First-principles data

| Crystal | Symmetry | Theory | Result |
|---|---|---|---|
| InGaB2N4 | I-42m | DFT-PBEsol | elastic tensor component C13 167.5 GPa; elastic tensor component C33 446.6 GPa; elastic tensor component C44 157.5 GPa; Poisson's ratio (Voigt–Reuss–Hill average) 0.255; Vickers hardness (empirical model) 21.12 GPa; polycrystalline P-wave velocity 8.452 km/s |
| MgZr2Rh | P4mm | DFT-PBEsol | elastic tensor component C13 70.97 GPa; elastic tensor component C33 123.0 GPa; elastic tensor component C44 69.16 GPa; Poisson's ratio (Voigt–Reuss–Hill average) 0.271; polycrystalline P-wave velocity 5.032 km/s; transverse elastic wave velocity in the polycrystal 2.822 km/s |
| Ni8Ga | I4/mmm | DFT-PBEsol | elastic tensor component C13 181.8 GPa; elastic tensor component C33 298.5 GPa; elastic tensor component C44 134.3 GPa; max. atomic spin moment m_s 0.437 μ_B; Poisson's ratio (Voigt–Reuss–Hill average) 0.311; polycrystalline P-wave velocity 6.091 km/s |
| Zr2CP | R-3m | DFT-PBEsol | elastic tensor component C13 122.4 GPa; elastic tensor component C33 310.2 GPa; elastic tensor component C44 150.2 GPa; Poisson's ratio (Voigt–Reuss–Hill average) 0.233; polycrystalline P-wave velocity 7.455 km/s; transverse elastic wave velocity in the polycrystal 4.398 km/s |
| CaCdPH | R-3m | DFT-PBEsol | elastic tensor component C13 28.92 GPa; elastic tensor component C33 81.53 GPa; elastic tensor component C44 40.46 GPa; Poisson's ratio (Voigt–Reuss–Hill average) 0.220; polycrystalline P-wave velocity 5.064 km/s; transverse elastic wave velocity in the polycrystal 3.035 km/s |
| LaPd2In | R-3m | HISS | elastic tensor component C13 52.99 GPa; elastic tensor component C33 100.4 GPa; elastic tensor component C44 27.82 GPa; Poisson's ratio (Voigt–Reuss–Hill average) 0.324; polycrystalline P-wave velocity 3.779 km/s; transverse elastic wave velocity in the polycrystal 1.930 km/s |
| Li2CdBr4 | P-42m | PBEsol+U+D3(BJ)-ATM | elastic tensor component C13 17.02 GPa; elastic tensor component C33 23.64 GPa; elastic tensor component C44 10.74 GPa; Poisson's ratio (Voigt–Reuss–Hill average) 0.348; polycrystalline P-wave velocity 2.586 km/s; transverse elastic wave velocity in the polycrystal 1.250 km/s |
| hexagonal MoP | - | DFT (r2SCAN) | elastic tensor component C13 152.6 GPa; elastic tensor component C33 514.7 GPa; elastic tensor component C44 174.4 GPa; Poisson's ratio (Voigt–Reuss–Hill average) 0.237; polycrystalline P-wave velocity 7.631 km/s; transverse elastic wave velocity in the polycrystal 4.480 km/s |
| AuPd2In | P4/mmm | DFT-PBEsol | elastic tensor component C13 144.9 GPa; elastic tensor component C33 221.9 GPa; elastic tensor component C44 86.60 GPa; Poisson's ratio (Voigt–Reuss–Hill average) 0.333; polycrystalline P-wave velocity 4.335 km/s; transverse elastic wave velocity in the polycrystal 2.167 km/s |
| LaPtSb | P3m1 | hybrid DFT (HSE06) | elastic tensor component C13 48.61 GPa; elastic tensor component C33 118.8 GPa; elastic tensor component C44 38.30 GPa; Poisson's ratio (Voigt–Reuss–Hill average) 0.330; polycrystalline P-wave velocity 3.824 km/s; transverse elastic wave velocity in the polycrystal 1.924 km/s |
| LuHBr2 | P6_3/mmc | vdW-DF-C09 | elastic tensor component C13 9.66 GPa; elastic tensor component C33 39.23 GPa; elastic tensor component C44 9.43 GPa; Poisson's ratio (Voigt–Reuss–Hill average) 0.241 |
| SrCuGe2 | R-3m | DFT-PBEsol | elastic tensor component C13 38.54 GPa; elastic tensor component C33 85.36 GPa; elastic tensor component C44 41.76 GPa; Drude plasma energy ħω_p averaged over directions 4.763 eV; Drude ħω_p (ab-plane component) 5.062 eV; ħω_p,c 4.099 eV |
| Mg4HgS5 | R3m | DFT-PBEsol | elastic tensor component C13 40.34 GPa; elastic tensor component C33 91.63 GPa; elastic tensor component C44 15.24 GPa; Poisson's ratio (Voigt–Reuss–Hill average) 0.364; polycrystalline P-wave velocity 4.965 km/s; transverse elastic wave velocity in the polycrystal 2.295 km/s |
| TiMo2CN2 | P3m1 | DFT-PBEsol | elastic tensor component C13 148.1 GPa; elastic tensor component C33 777.3 GPa; elastic tensor component C44 195.7 GPa; max. atomic spin moment m_s 0.118 μ_B; Poisson's ratio (Voigt–Reuss–Hill average) 0.241; polycrystalline P-wave velocity 8.842 km/s |
| AlB2P2As | I-4m2 | DFT-PBEsol | elastic tensor component C13 74.25 GPa; elastic tensor component C33 247.9 GPa; elastic tensor component C44 99.52 GPa; Poisson's ratio (Voigt–Reuss–Hill average) 0.211; Vickers hardness (empirical model) 13.37 GPa; polycrystalline P-wave velocity 8.399 km/s |
| AgCuNi2O4 | P-6m2 | DFT (r2SCAN) | elastic tensor component C13 118.2 GPa; elastic tensor component C33 468.3 GPa; elastic tensor component C44 18.19 GPa; max. atomic spin moment m_s 1.051 μ_B; Poisson's ratio (Voigt–Reuss–Hill average) 0.411; polycrystalline P-wave velocity 5.584 km/s |
| ScRhGa | P-6m2 | DFT-PBEsol | elastic tensor component C13 68.46 GPa; elastic tensor component C33 168.7 GPa; elastic tensor component C44 27.73 GPa; Drude plasma energy ħω_p averaged over directions 4.889 eV; Drude ħω_p (ab-plane component) 5.501 eV; ħω_p,c 3.345 eV |
| EuFeGe3 | I4mm | DFT-PBEsol | elastic tensor component C13 69.26 GPa; elastic tensor component C33 155.7 GPa; elastic tensor component C44 42.28 GPa; max. atomic spin moment m_s 6.625 μ_B; Poisson's ratio (Voigt–Reuss–Hill average) 0.296; polycrystalline P-wave velocity 4.474 km/s |
| Sc5Ga3N8 | R-3m | DFT-PBEsol | elastic tensor component C13 102.6 GPa; elastic tensor component C33 430.1 GPa; elastic tensor component C44 94.44 GPa; Poisson's ratio (Voigt–Reuss–Hill average) 0.275; polycrystalline P-wave velocity 8.283 km/s; transverse elastic wave velocity in the polycrystal 4.614 km/s |
| CdHgZn2S4 | P-42m | DFT-PBEsol | elastic tensor component C13 60.40 GPa; elastic tensor component C33 91.54 GPa; elastic tensor component C44 33.71 GPa; Poisson's ratio (Voigt–Reuss–Hill average) 0.345; polycrystalline P-wave velocity 4.318 km/s; transverse elastic wave velocity in the polycrystal 2.098 km/s |
| La2MgCd | P4/mmm | hybrid DFT (HSE06) | elastic tensor component C13 32.09 GPa; elastic tensor component C33 52.17 GPa; elastic tensor component C44 34.19 GPa; Poisson's ratio (Voigt–Reuss–Hill average) 0.269 |
| BeCd4Se5 | I-4 | DFT-PBEsol | elastic tensor component C13 48.47 GPa; elastic tensor component C33 74.41 GPa; elastic tensor component C44 27.73 GPa; Poisson's ratio (Voigt–Reuss–Hill average) 0.342; polycrystalline P-wave velocity 3.853 km/s; transverse elastic wave velocity in the polycrystal 1.890 km/s |
| HfNiGa | I4mm | DFT-PBEsol | elastic tensor component C13 121.8 GPa; elastic tensor component C33 218.1 GPa; elastic tensor component C44 75.36 GPa; Drude plasma energy ħω_p averaged over directions 4.903 eV; Drude ħω_p (ab-plane component) 5.106 eV; ħω_p,c 4.469 eV |
| TiAuAl | P-6m2 | DFT-PBEsol | elastic tensor component C13 81.77 GPa; elastic tensor component C33 197.3 GPa; elastic tensor component C44 62.57 GPa; Drude plasma energy ħω_p averaged over directions 3.792 eV; Drude ħω_p (ab-plane component) 2.836 eV; ħω_p,c 5.201 eV |